compound; symmetry; functional; optimally tuned α_SR [%]; spread Ω of the Wannier function used in the optimal tuning [Å²]
Li2LaO2(OH); P21/m; an optimally tuned hybrid (PBE-based); 24.6; 1.57
B5 C1 Rb1; Pm, no. 6; an optimally tuned hybrid (PBE-based); 24.7; 1.87
O8 Sb2 Ti1 W1; P1, no. 1; an optimally tuned hybrid (PBE-based); 20.8; 1.09
Ga2 Ge1 N4 Zn1; P-42m, no. 111; an optimally tuned hybrid (PBE-based); 21.3; 1.48
Hg3In2Se5I2; P1; an optimally tuned hybrid (PBE-based); 40.4; 2.64
rubidium nitride RbN3; Cmcm, no. 63; an optimally tuned hybrid (PBE-based); 42.4; 2.50
zinc indium aluminum sulfide ZnInAlS4; I-4, no. 82; an optimally tuned hybrid (PBE-based); 31.7; 1.95
potassium cadmium antimonide KCdSb; P6_3/mmc, no. 194; an optimally tuned hybrid (PBE-based); 31.8; 4.24
Br1 S1 Sc1; Pmmn, no. 59; an optimally tuned hybrid (PBE-based); 29.4; 2.16
TlCl; Cmcm; an optimally tuned hybrid (PBE-based); 35.1; 2.02
Rb2PdC2; P-3m1; an optimally tuned hybrid (PBE-based); 26.4; 1.57
C7 K1 N7 Pt3; C2, no. 5; an optimally tuned hybrid (PBE-based); 33.9; 1.27
elpasolite Cs2AgBiCl6; -; an optimally tuned hybrid (PBE-based); 40.7; 1.63
cesium copper oxide CsCuO; Cmcm, no. 63; an optimally tuned hybrid (PBE-based); 27.2; 1.99